Simulation summary

| crystal | space group | system | functional | remark | midgap formation energy [eV] | stable charge state q at midgap E$_{F}$ [e] | defect formation energy at the valence band maximum (q = +6) [eV] |
|---|---|---|---|---|---|---|---|
| anatase TiO2 | I41/amd | Si on O's site, with the pure elements as reservoirs | HSE06 | an unsure finite-size correction; not checked against measurements | -6.38 | 6 | -17.42 |